Task: estimate the r2SCAN+rVV10 result for YIn15N16 (space group I-43m, #217).
Answer: energy of formation -0.23 eV/atom

Q: What does r²SCAN give for LiCu2Si (space group Fm-3m)?
A: The energy of formation is -0.21 eV/atom.

Q: What does r²SCAN give for Pb2Al3O6 (space group C2/c)?
A: The energy of formation is -2.45 eV/atom.

Task: estimate the r²SCAN result for ordered Hg0.5Cd0.25Zn0.25S (space group P-4, #81).
Answer: energy of formation -0.54 eV/atom

Q: What does r²SCAN give for TiSi2P2SeS (space group Pnma, #62)?
A: The energy of formation is -0.70 eV/atom.

Task: estimate the r2SCAN+rVV10 result for matlockite-type bismuth oxyiodide.
Answer: energy of formation -1.10 eV/atom

Q: What does r²SCAN give for Y2ThNi2 (space group C2/m, #12)?
A: The energy of formation is -0.31 eV/atom.

Task: estimate the r2SCAN+rVV10 result for CrTe2 (chromium ditelluride) (space group P-3m1, #164).
Answer: energy of formation -0.31 eV/atom

Task: estimate the HSE06 result for In2(TeO3)3 (space group P63/m, #176).
Answer: energy of formation -1.20 eV/atom

Task: estimate the HSE06 result for CaMgW2O8 (space group C2/m, #12).
Answer: energy of formation -2.52 eV/atom

Task: estimate the r²SCAN result for Ta2FeCo5B2 (space group P4/mbm).
Answer: energy of formation -0.36 eV/atom

Task: estimate the r2SCAN+U result for PrBi8Fe7(BO3)16 (space group P1).
Answer: energy of formation -2.19 eV/atom